First-principles data

When a complex of a missing aluminum atom and a nitrogen interstitial in tetragonal Al₃V in I4/mmm, #139 (empty 2b Al site, TiAl3-type (D0_22) structure) is calculated with r²SCAN (remark: not checked against measurements), the formation energy relative to that of N's most stable site (extreme Al-rich limit, where a native defect costs no energy) is 1.78 eV, the formation energy relative to that of N's most stable site (extreme V-rich limit, where a native defect costs no energy) is 0.17 eV and the formation energy relative to that of N's most stable site (chemical potentials midway between their two extremes) is 0.57 eV.
We ran HSE06 on r2SCAN geometries on an O atom (bonded to 1 Ga and 3 Zn; 3.78 Å from the defect) at an O vacancy holding one H (charge -1; as H on metal; the missing O was bonded to 1 Ga and 3 Zn; nearest metals Ga at 1.6 Å, Zn at 1.8 Å, Zn at 2.1 Å, Zn at 2.7 Å and Ga at 3.2 Å) in amorphous Ga-Zn oxide (Ga:Zn = 1:5) (remark: such values missed their lab check; a learned potential made the glass; metals trap two of the electrons, and in HSE06 such forms are almost never as stable as charge +1) and found that its quadrupole coupling C_Q of ¹⁷O is 1.34 MHz.
We ran transition-state theory on r2SCAN+rVV10 on the reaction AsH2C(CH3)3(g) + CH3* → AsHC(CH3)3* + CH4(g) (exchange with a surface group; the molecule's H atom bonds to the surface group's C atom, and the rest of the molecule stays on the surface) at a surface Ga atom on otherwise unpassivated GaSb(110) surface (H adsorbed on a neighbouring Sb atom, 1.58 nm² slab cell) (remark: not checked against measurements) and found that its log10 of the rate constant of crossing the barrier in s⁻¹ (from the adsorbed state, 400 °C) is 3.5, its log10 of the rate constant of crossing the barrier in s⁻¹ (from the adsorbed state, 550 °C) is 5.1 and its log10 of the rate constant of crossing the barrier in s⁻¹ (from the adsorbed state, 700 °C) is 6.2.
When Ti on Al's site in Ga7AlAs8 in F-43m (an ordered alloy, with the pure elements as reservoirs) is calculated with r2SCAN with HSE06 band edges (remark: not checked against measurements), the formation energy with Fermi level in mid gap is 0.82 eV and the most stable charge with Fermi level in mid gap is 0.00 e.
We ran RPBE on r2SCAN geometries on Pt_Nb in a-NbN (avg. over sites) (remark: not checked against measurements; a learned potential made the glass) and found that its substitution energy (against bulk Pt and bulk Nb) is 2.04 eV.
When BAs:S (F-43m, [S] = 2.3×10²¹ cm⁻³, 6.25% of the As sublattice) (neutral dopants in a periodic supercell, undoped r2SCAN lattice parameters, without SOC) is calculated with LAK on r2SCAN geometries (remark: not checked against measurements), the theoretical band gap of the undoped host is 1.714 eV.
When a complex of tungsten replacing indium and nitrogen replacing oxygen in monoclinic InGaZnO₄ in P2/m, #10 (Ga and Zn ordered in rows, charge +1, spin 1/2, on the In site with 6 O at a mean 2.19 Å and the O site with 1 Ga and 3 In at a mean 2.15 Å, about Cs symmetry, nucleus: Ga with 4 O at 1.88 to 2.08 Å and 1 N at 2.04 Å, 3.48 Å from the atom with the most spin) is calculated with DD-PBE0 on HSE06 geometries (remark: sensitive to the k-mesh), the quadrupole coupling eQVzz/h of ⁶⁹Ga is 9.77 MHz and the net spin on the atom (in its Voronoi cell) is -0.001 electrons.
We ran transition-state theory with Eckart tunneling on ωB97M-V//ωB97X-D3(BJ) on the gas-phase protolysis MoCp2Cl2 + HCl → MoCpCl3 + CpH (remark: this method missed its lab check on rates; part of the path wasn't followed, so the barrier may be higher; needs a change of spin, so may be far slower; another path, which needs no crossing of spins, may set the rate) and found that its log10 of the reaction probability per collision (100 °C, triplet path, high-pressure limit) is -21.6, its log10 of the reaction probability per collision (200 °C, triplet path, high-pressure limit) is -17.8, its log10 of the reaction probability per collision (300 °C, triplet path, high-pressure limit) is -15.3 and its log10 of the reaction probability per collision (400 °C, triplet path, high-pressure limit) is -13.5.
We ran r2SCAN on r2SCAN+rVV10 geometries on a surface In atom (bonded to 5 O, and to F of the adsorbate; 1.2 Å below the adsorbate-free surface's top heavy atom; one of 4 alike) beside reacted MoF6 (split into F5MoO (with O from the slab, on In) and F (on In)) on bare (111) slab of bixbyite-phase In₂O₃ (surface coverage 0.56 nm⁻²) (remark: other products may be lower) and found that its Bader charge of In (ground state) is 1.95 e, its Bader charge of In (with the core hole, counting its charge) is 2.39 e and its range of the initial-state In 3d5/2 shifts over the like atoms (highest less lowest) is 0.37 eV.
We ran rev-vdW-DF2 on the band of the bend of GeH bonded to three Ge (8 modes per cell) at the reacting site before the step S-H* + HfCl4 → S-HfCl3* + HCl on germanium (100)-(2×1) surface with one SH group and one hydrogen atom per dimer and the groups lined up on one side of the row (cell area 1.3 nm²) (remark: not checked against measurements) and found that its infrared intensity (per cell, field normal to the surface) is 1.3 km/mol.
When the reaction Si-N + H2 → Si-H + H-N of one molecule with one Si-N bond in amorphous phase of Si₄O₅N₂ (cleavage of one typical 1.74 Å bond between the attacked Si (bonded to 2 O, 2 N) and N (bonded to 3 Si, at 115° and 126° to the cleaved bond)) is calculated with transition-state theory on r2SCAN+rVV10 (remark: not checked against measurements; a learned potential made the glass; may be several orders of magnitude too high; the highest of 3 saddles; rough, as the saddle's unstable mode wasn't resolved; no tunnelling or back reaction), the log10 of the rate constant in s⁻¹ (once the molecule is beside the bond, 25 °C) is -35.8 and the log10 of the rate per bond in s⁻¹ (in equilibrium with the gas at 1 bar, 25 °C) is -42.6.
We ran PBEsol on HSE06 geometries on germanium replacing hafnium in tetragonal HfSiO₄ in I4₁/amd, #141 (charge +1, spin 1/2, about C1 symmetry, nucleus: O with 1 Si at 1.67 Å and 1 Hf at 2.16 Å, with the most spin) and found that its isotropic ¹⁷O hyperfine coupling a is -20.8 MHz, its axial ¹⁷O hyperfine coupling b (A∥ = a + 2b) is -73.6 MHz, its quadrupole coupling eQVzz/h of ¹⁷O is -7.00 MHz and its net spin on the atom (in its Voronoi cell) is 0.481 electrons.